Calculated properties

Si–O bond cleavage by H3PO4 in the low-k organosilicate cluster model Si(CH3)(OH)2-OSiH3 in aqueous solution, explicit solvation by 3 further H2O, 1 mol dm⁻³ etchant, by an associative mechanism | ωB97M-V/C-PCM//B3LYP-D4 (remark: this method missed its lab check) | Gibbs free energy of activation ΔG‡ at 25 °C for the greatest climb from the reactants or any previously reached minimum: 86.9 kJ mol⁻¹ | per-bond log10 TST rate (rate in s⁻¹) for 1 M etchant at T = 25 °C: -2.4